DFT results

Task: estimate the DD-PBE0 on HSE06 geometries result for N on C's site next to a vacancy of Si in 3C-SiC [F-43m] (3C polytype, charge 0, spin 3/2, about C3v symmetry) (remark: such values missed their lab check; a state with opposed spins is lower; not HSE06's ground state; not corrected for spin contamination).
Answer: spin-spin dipolar zero-field splitting parameter D 1269 MHz and unsigned ZFS E value (electron spin dipolar term only) 0.00 MHz